Computed values

With r2SCAN, we obtain for (Ca, Ti)-codoped w-Al0.75Sc0.25N with Ca on 8.33% and Ti on 8.33% of cation sites (zero pressure, one Al28Sc12Ti4Ca4N48 SQS) (remark: not checked against measurements) a lattice constant a of 3.307 Å and a lattice constant c of 5.030 Å.
With r²SCAN on r²SCAN+rVV10 geometries, we obtain for a surface O atom (bonded to H and 2 Al, and to Hf of the adsorbate; donating 2 H bonds to O; 0.1 Å above the adsorbate-free surface's top heavy atom; one of 2 alike) beside the adsorbed product of the step O-H* + Hf(NEt2)4 → O-Hf(NEt2)3* + HNEt2 on hydroxylated α-Al2O3 (0001) facet with bridge-bonded OH at a surface concentration of 15.3/nm² (areal coverage of 0.73 per square nanometer) (remark: the product may have lower forms) a Bader charge of O (ground state) of -1.51 e, a Bader charge of O (with the core hole, counting its charge) of -1.10 e and a range of the initial-state O 1s shifts over the like atoms (highest less lowest) of 0.21 eV.
With PBE0-D3(BJ), we obtain for gaseous Sb(OEt)3 a dipole moment of 1.33 D, a HOMO energy of -7.47 eV, a calculated HOMO-LUMO gap of 6.80 eV, a zero-point energy of 552.6 kJ/mol, a standard entropy at 298 K of 515 J/(mol K) and a harmonic wavenumber of the strongest infrared band of 1091 cm-1.
Calculations on transition state 2 for aqueous-phase rupture of the Ge–O bond by Cl⁻ in a Ge(OH)3-OGe(OH)3 cluster representing GeO2 (3 further explicit waters, etchant at 1 mol/L, associative path; at this point: Ge-O breaks) with ωB97M-V/SMD//B3LYP-D4 yield a Ge-O Wiberg bond order (bond to the leaving group) of 0.12, an intrinsic atomic orbital charge on the central Ge of 1.59 e and an intrinsic atomic orbital charge on the leaving O of -0.97 e.
Calculations on *CHNH2 → *NH2 + *CH on the Al-terminated (110) facet of Al3Ta with harmonic transition-state theory on r²SCAN+rVV10//rev-vdW-DF2 (remark: the same calculation in rev-vdW-DF2 missed its lab check on barriers) yield a log10 of the forward rate constant in s⁻¹ (200 °C) of 6.7, a log10 of the forward rate constant in s⁻¹ (300 °C) of 8.0, a log10 of the forward rate constant in s⁻¹ (400 °C) of 8.9 and a log10 of the backward rate constant in s⁻¹ (300 °C, per site at unit coverages) of -2.7.
With transition-state theory on RPBE//r²SCAN+rVV10, we obtain for the reaction Si2H6(g) + H* → Si2H5* + H2(g) (exchange with a surface group; the molecule's Si atom gives one of its own H atoms to the leaving group, and takes the surface's) at a surface Ge atom next to Ge on Si(001)-(2×1)-H surface (2.36 nm² surface cell) (remark: not checked against measurements) a log10 of the rate of crossing the barrier in s⁻¹ (from the gas at 1 Torr, per free site, 400 °C) of -13.8, a log10 of the rate of crossing the barrier in s⁻¹ (from the gas at 1 Torr, per free site, 600 °C) of -9.7, a log10 of the rate of crossing the barrier in s⁻¹ (from the gas at 1 Torr, per free site, 800 °C) of -7.1 and a log10 of the rate of crossing the barrier in s⁻¹ (from the gas at 1 Torr, per free site, 1000 °C) of -5.3.
Calculations on the reaction Si-CH3 + HCl → Si-Cl + CH4 of one molecule with one Si-CH3 bond in low-k organosilicate glass (SiCOH) with a 1:3 CH3:Si ratio (Si30C10O55H30 supercell) (scission of one 1.84 Å bond chosen for its low-lying transition state, with 3 O and 1 C around the attacked silicon and 3 H and 1 Si around the leaving carbon, whose other bonds lie 110°, 111° and 112° from it) with rev-vdW-DF2 on r²SCAN+rVV10 geometries (remark: barely checked against measurements; the glass is a bond-switching model; probably about 0.2 eV too low, to judge by coupled cluster on molecules) yield a transition-state energy (relative to the free gas and the empty glass) of 1.58 eV and an activation barrier (from the molecule's lowest state beside the bond) of 1.96 eV.
With r²SCAN+rVV10, we obtain for anatase TiO2 with 3 Ce for Ti in 8 formula units (one quasi-random cell, stress-free, space group P1) (remark: not checked against measurements; the anatase cell is probably only metastable; the anatase cell is partly reconstructed; functionals give different forms of the anatase cell; the relaxation didn't fully converge) a share of O in the valence band edge of 0.91, a share of Ti in the valence band edge of 0.07 and a share of Ce in the conduction band edge of 0.98.
Calculations on the reaction Mo(C6H6)2(g) + 3 (CH3)2NNH2(g) → Mo(s) + 3 CH3NCH2(g) + 9/2 C2H4(g) + 3 HCN(g) with CCSD(T) with measured sublimation enthalpies yield a reaction enthalpy at 298 K of 2.96 eV.
Calculations on an H atom (neighbours In at 1.92 Å (which has 3 O), In at 1.93 Å (4 O); nearest O at 2.59 and 2.63 Å) at an O vacancy holding one H (charge 0; as H on metal; the missing O was bonded to 2 In and 1 Zn; nearest metals In at 1.8 Å, In at 2.0 Å, In at 2.6 Å, Ga at 3.2 Å and Ga at 3.3 Å) in amorphous InGaZnO4 (cooled at 270 K/ps) with r2SCAN (remark: not checked against measurements; a learned potential made the glass; this form is never the stable one in HSE06) yield an isotropic ¹H hyperfine coupling of 65.3 MHz, a principal ¹H hyperfine value (smallest in size) of 62.5 MHz, a principal ¹H hyperfine value (middle in size) of 63.0 MHz and a principal ¹H hyperfine value (largest in size) of 70.4 MHz.
Calculations on an O atom (bonded to 4 Y at 2.21 to 2.25 Å; 1.3 Å into the amorphous Y2O3 from the interface) in a stack of amorphous Y2O3 film on amorphous SiO2 with PBEsol ΔSCF on HSE06 geometries (remark: atoms' shifts narrowly missed their lab check; one small model of the interface) yield a core-level O 1s binding-energy shift (relative to the mean line inside the amorphous Y2O3) of 0.40 eV, an initial-state part of the O 1s shift (relative to the mean line inside the amorphous Y2O3) of 0.14 eV and a final-state (screening) part of the O 1s shift (relative to the mean line inside the amorphous Y2O3) of 0.26 eV.
With transition-state theory on optB88-vdW//r²SCAN+rVV10, we obtain for trimethylaluminium adsorbed on a full inhibitor layer of (dimethylamino)trimethylsilane (bound by SiMe3(NMe2) → SiC5H14N* + ½ H2; 1.9 per nm²), less one molecule per cell, on Ru(0001) (clean surface) (1.57 nm² supercell) (remark: not checked against measurements; with estimated vibrations) a Arrhenius activation energy of molecular desorption (250 °C) of 1.66 eV, a log10 of the rate constant of molecular desorption in s⁻¹ (150 °C) of -1.3, a log10 of the rate constant of molecular desorption in s⁻¹ (250 °C) of 2.5 and a log10 of the rate constant of molecular desorption in s⁻¹ (350 °C) of 5.1.
Calculations on MoCl5 adsorbed on a full inhibitor layer of trimethylamine (bound by NMe3 → C3H8N* + ½ H2; 3.4 per nm²), less one molecule per cell, on W(110) (clean surface) (1.48 nm² surface unit cell, gas-phase pressure of 10 Pa) with transition-state theory on rev-vdW-DF2//r²SCAN+rVV10 (remark: not checked against measurements; with estimated vibrations) yield a log10 of the equilibrium fractional coverage by the intact molecule, ignoring reactions (400 °C) of 0.0.
With optB88-vdW//rev-vdW-DF2, we obtain for TiZn16 (space group Cmcm) (remark: not checked against measurements) a harmonic free energy of formation at 200 °C of -0.047 eV/atom, a harmonic free energy of formation at 300 °C of -0.045 eV/atom and a harmonic free energy of formation at 400 °C of -0.043 eV/atom.
Calculations on a top Ti atom (originally bonded to 4 O and 2 F) carrying 1 acac (the surface has 1 F fewer) on fluorinated anatase TiO2 (101) slab with 10.3 F atoms per square nanometre (1.16 nm² surface cell) with r²SCAN+rVV10 yield a Bader charge of the Ti atom of 2.38 e, a total Bader charge of the ligands of -0.36 e, an outward displacement of the Ti atom of 0.22 Å, a length of the Ti atom's shortest bond to the surface of 1.91 Å and a number of the Ti atom's remaining bonds to the surface of 5.
Calculations on Gd_Si in 3C-CSi with DD-RSH-CAM (remark: this method missed its lab check on levels) yield an emission width at 300 K (electron capture at charge 0) of 0.48 eV.
With r2SCAN, we obtain for an In atom (bonded to 6 O at 2.12 to 2.27 Å) in In-Ga-Zn oxide (amorphous, 3:1:1 metal atomic ratio) (sample 2, generated by quenching, no defect introduced) (remark: such values missed their lab check, which had only other elements; a learned potential made the glass) a quadrupole coupling C_Q of ¹¹⁵In of -128 MHz and a field-gradient asymmetry η of 0.31.
With scalar-relativistic r²SCAN, we obtain for a pair of neutral Ne and Sr atoms in vacuum (lowest state found, E(AB) − E(A) − E(B)) (remark: not checked against measurements) an interaction energy (0.2 Å apart) of 7317.6 eV, an interaction energy (0.25 Å apart) of 4608.8 eV, an interaction energy (0.3 Å apart) of 3022.7 eV, an interaction energy (0.35 Å apart) of 2059.5 eV, an interaction energy (0.4 Å apart) of 1456.8 eV and an interaction energy (0.45 Å apart) of 1066.6 eV.
Calculations on the gas-phase ion-pair formation e⁻ + Si(iPr)F3 → SiF3⁻ + iPr⁺ + e⁻ with CCSD(T)//ωB97X-D3(BJ) (remark: not checked against measurements) yield a thermochemical threshold energy at 0 K of 9.08 eV.
Calculations on an O vacancy with added N near the interface of amorphous Al2O3 on amorphous InGaZnO4 (2.0 Å into the amorphous Al2O3 from interface 2) with TASK (remark: one site in one model; the glass itself may hold the carrier; the same calculation in HSE06 missed its lab check) yield a transition level above valence band of amorphous InGaZnO4 (0/-1) of 1.78 eV.
With optB88-vdW//PBE0-D3(BJ), we obtain for the gas-phase reaction NbH3Cp2 → NbH2(cyclo[CCHCHCHCH])Cp + H2 (remark: not checked against measurements) a reaction enthalpy at 298 K of 231.3 kJ/mol.
Calculations on aqueous Si–N bond cleavage by HF2⁻ at a Si(OH)-NH corner site of the Si4(NH)6 cage model of silicon nitride (other corners H-terminated) (direct mechanism with no adduct intermediate, 3 additional explicit waters, etchant concentration 1 mol/L) with ωB97M-V/C-PCM//B3LYP-D4 (remark: this method missed its lab check) yield a Gibbs energy of the reactant complex relative to the separated reactants (25 °C) of 29.2 kJ/mol, a Gibbs energy of the transition state relative to the separated reactants (Si-F forms and Si-N breaks, 25 °C) of 57.8 kJ/mol and a Gibbs energy of the product complex relative to the separated reactants (25 °C) of -96.2 kJ/mol.
Calculations on a Ga atom (in CH3Ga; bonded to C, and to 2 N and Al of the surface) of reacted GaMe3 (split into CH3Ga (on Al and N) and 2 × CH3 (on Al)) on bare AlN (10-10) substrate (areal coverage of 1.08 per square nanometer) with HSE06 ΔSCF on r²SCAN+rVV10 geometries (remark: its lab check passed, but had no case like this; its calibration, in a metal, may not carry over; other products may be lower) yield a core-level Ga 2p3/2 binding energy (from the vacuum level of the adsorbate-free surface, calibrated to one measured line) of 1123.03 eV.
With LAK on r²SCAN geometries, we obtain for an In atom (bonded to 5 O; 2.98 Å from the defect) at an O vacancy holding one H (charge +1; as H on metal; the missing O was bonded to 1 Ga and 2 Zn; nearest metals Ga at 1.9 Å, Zn at 2.0 Å, Zn at 2.3 Å, In at 3.0 Å and Ga at 3.4 Å) in amorphous In-Ga-Zn oxide (In:Ga:Zn = 5:1:3) (remark: such values missed their lab check, which had only other elements; a learned potential made the glass) a quadrupole coupling C_Q of ¹¹⁵In of 268 MHz.